Computed values

Sr3Pd4Sn2 [C2/m, No. 12] / r²SCAN / unscreened plasma energy of free electrons 3.81 eV / least unscreened plasma energy over polarisations 1.49 eV / lowest plasmon 10.67 eV / plasmonic quality −ε1/ε2 at 633 nm 0.55 / sunlight absorbed by an opaque piece 41 % / daylight through a 10 nm film 46 %
BaSr3 [R-3m] / r²SCAN / mean Bader basin volume (Ba) 54.2 Å³ / mean Bader basin volume (Sr) 58.9 Å³
Au2O2(SO4) [Pc] / HSE06 / theoretical least direct gap 2.68 eV / theoretical band gap with spin-orbit coupling 2.61 eV / theoretical least direct gap with spin-orbit coupling 2.65 eV
Y8SiSe3S4 [R-3m, No. 166] / r²SCAN / permittivity at 633 nm (ε1) -1.3 / permittivity at 633 nm (ε2) 3.6
C14H14ClNO2S [P-1, No. 2] / r²SCAN+rVV10 / distance to the next valence band 0.02 eV
C13H13Br3O3 [P-1] / r²SCAN+rVV10 / energy above hull 275 meV/atom / cohesive energy 4.64 eV/atom / density 2.19 g/cm³
Sr2PtBr [P21/m, No. 11] / r²SCAN+rVV10 / field gradient Vzz (Br) -1.16 ×10²¹ V/m² / field gradient's asymmetry (Br) 0.50 / quadrupole coupling size (Br) 8.66 MHz / highest NQR line (Br) 4.51 MHz
C15H10F3NO2 [P21, No. 4] / r²SCAN+rVV10 / distance to the next valence band 0.09 eV
Cu2MnBr8 [P-1, No. 2] / r²SCAN+U+rVV10 / volume 27.4 Å³ per atom
Rb3K3Se4S2 [P-62m, No. 189] / r²SCAN+rVV10 / mean Bader basin volume (Rb) 29.5 Å³ / mean Bader basin volume (K) 23.4 Å³ / mean Bader basin volume (Se) 42.1 Å³ / mean Bader basin volume (S) 37.4 Å³
Ti5SiB2 [I4/mcm, No. 140] / r²SCAN / interband ε2 (0.5 eV) 60 / interband ε2 (0.75 eV) 40 / interband ε2 (1 eV) 27 / interband ε2 (1.25 eV) 21 / interband ε2 (1.5 eV) 20 / interband ε2 (2 eV) 21
C12H12Br2N2Zn [P-1] / r²SCAN+rVV10 / electron mass (at 17° from [111]) 4.2 m_e / electron mass (at 28° from a) 6.8 m_e / electron mass (at 17° from [1−11]) 15 m_e
InNbSeS [P3m1, No. 156] / r²SCAN / width of hyperbolic range 0.24 eV / mean interband ε2 from 800 to 2500 nm 27
CsLaHgCl6 [P-31c, No. 163] / r²SCAN+rVV10 / band centre from the valence band top (filled shells, Hg 5d) -4.83 eV / electrons per atom (filled shells, Cl 3p) 5.6 / band centre from the valence band top (filled shells, Cl 3p) -1.21 eV
hexagonal epsilon-niobium(III) nitride / r²SCAN / mean Bader basin volume (Nb) 11.5 Å³ / mean Bader basin volume (N) 10.0 Å³
MnFeCo4Ga2 [R-3m, No. 166] / r²SCAN / site moments (Mn) 3.07 μB / site moments (Fe) 2.91 μB / site moments (Ga) -0.07 μB
GdWN3 [P21/m, No. 11] / r²SCAN / energy of formation -1.16 eV per atom
Sc6Sb3TeSe2 [C2/m, No. 12] / r²SCAN / resistivity times mean free path along worst axis 19.5 ×10⁻¹⁶ Ω m²
TlMo2O2Cl7 [P-1, No. 2] / HSE06 / sizes of the largest moments within atomic spheres (Mo) 0.38 μB
BaAuIn2Sn [I4mm, No. 107] / r²SCAN / shear modulus 21.4 GPa / Young's modulus 56.4 GPa / Poisson ratio 0.32 / density 8.06 g/cm³ / hydrostatic bulk modulus 51.6 GPa / universal anisotropy index 0.40
Ca6PN2Br3 [C2/m, No. 12] / r²SCAN / mean Bader charge (Ca) 1.45 e / mean Bader charge (P) -2.01 e / mean Bader charge (N) -2.05 e / mean Bader charge (Br) -0.86 e
Bi5Al3Br12 [R-3c, No. 167] / r²SCAN+rVV10 / nearest neighbours (Al–Br) 2.30 Å / nearest neighbours (Bi–Bi) 3.04 Å
La6Bi2AsSe3 [C2/m, No. 12] / r²SCAN+rVV10 / band centre from the Fermi level (filled shells, Se 4p) -4.29 eV
Zn2In [Fd-3m] / r²SCAN / unscreened plasma energy of free electrons 10.92 eV / lowest plasmon 11.67 eV / plasmonic quality −ε1/ε2 at 633 nm 5.6 / sunlight absorbed by an opaque piece 5 % / daylight through a 10 nm film 14 % / mean interband ε2 from 800 to 2500 nm 79
Ti7Sn3O20 [Cmmm, No. 65] / r²SCAN + SOC / valence spin splitting 0.00 meV / valence spin splitting coefficient α 0.00 eV Å / conduction spin splitting 0.00 meV / conduction spin splitting coefficient α 0.00 eV Å
Ni4PdAlP [P4/mmm] / r²SCAN / states at the Fermi level per eV per atom of its element (Ni 3d) 0.16 / states at the Fermi level per eV per atom of its element (Pd 4d) 0.084 / states at the Fermi level per eV per atom of its element (Al 3p) 0.12 / states at the Fermi level per eV per atom of its element (P 3p) 0.11
KCuRhBr6 [C2, No. 5] / r²SCAN+rVV10 shifted to the HSE06 gap / refractive index at 589 nm (at 9° from c) 2.01 / refractive index at 589 nm (nearly perpendicular to the bc plane) 2.30 / refractive index at 589 nm (along b) 2.39
SrTb2Se4 [Pnma, No. 62] / r²SCAN+rVV10 / energy of formation -2.28 eV per atom
Ca2Rh3Ir2B4 [Fmmm, No. 69] / r²SCAN / reflectance (450 nm) 46 % / reflectance (550 nm) 45 % / reflectance (633 nm) 51 % / reflectance (650 nm) 53 %
ScFeGa [C2/m, No. 12] / r²SCAN / site moments (Sc) -0.33 μB / site moments (Fe) 2.52 μB / site moments (Ga) -0.04 μB
LaCuF5 [C2/c, No. 15] / r²SCAN shifted to the HSE06 gap / refractive index at 589 nm (along b) 1.45 / refractive index at 589 nm (perpendicular to the bc plane) 1.49 / refractive index at 589 nm (along c) 1.50
CsPbBr3 (caesium lead bromide) [P4/mbm, No. 127] / r²SCAN shifted to the HSE06 gap + SOC / theoretical onset above band gap 0.10 eV / onset of direct absorption at 10 per μm 2.78 eV / direct absorption at 589 nm 3.5 per μm / efficiency of an ideal solar cell 0.5 μm thick by direct absorption 27.9 %